Simulation summary

At the PBE level, the (100) surface of NbMoAs4 (C2/m) (4.2 Å film) shows a nearest-neighbor distance averaged over all atoms of 2.637 Å, a geometric slab thickness excluding atomic radii of 2.585 Å and a smallest interatomic separation of 2.585 Å.

According to r²SCAN, a (1 1 0) slab of LiLu2Pt (Fm-3m, cubic) (4.8 Å thick film) has a nearest-neighbor distance averaged over all atoms of 2.799 Å, a geometric slab thickness excluding atomic radii of 2.872 Å and a smallest interatomic separation of 2.715 Å.